DFT results

| Compound | Space group | Theory | Calculated minimum direct band gap [eV] |
|---|---|---|---|
| SiSn | I212121 | DFT-HSE06 | 0.785 |